First-principles data

CuGe₂As₃(010) surface (Imm2, orthorhombic), 17.7 Å slab by r2SCAN => γ_surf 0.75 J/m^2
Mn₃Ta₂Hf(110) surface (P4/mmm, tetragonal), 8.6 Å slab by r2SCAN (remark: doubtful) => density of electronic states g(E) within roughly 0.2 eV on either side of the Fermi level 0.706 states/eV per atom
La2RuIr3 (P63/mmc), In substituting for Ir, 16.7% In by r2SCAN-L => density of electronic states g(E) within roughly 0.4 eV on either side of the Fermi level 0.790 states/eV per atom
alpha-MoO3 (Pnma), Ge substituting for O (site 1 of 3), 4.17% Ge by LDA => computed energy of the lowest unoccupied state relative to the highest occupied state 0.000 eV
ordered In₀.₂₅Al₀.₇₅P (Cm, monoclinic) by r2SCAN => enthalpy of formation -0.63 eV per atom
α-NbO₂, neutral oxygen vacancy (VO) (site 3 of 4), 48-atom cell, O-rich growth conditions by HSE06 (remark: doubtful: it includes the strain energy of another functional's geometry) => energy of formation 6.26 eV
ZnIrF6 (R-3), Fe substituting for Ir, 1 in 4 by r2SCAN => lattice parameter a 5.018 angstrom, lattice constant c 13.77 angstrom, ⟨dNN⟩ (dopant site, 6-fold coordination) 1.947 angstrom, change in average atomic volume 0.650 %
Ir₂Si(311) surface (Fm3̄m, cubic), 11.8 Å slab by HSE06 => density of electronic states g(E) within roughly 0.2 eV on either side of the Fermi level 0.480 states/eV per atom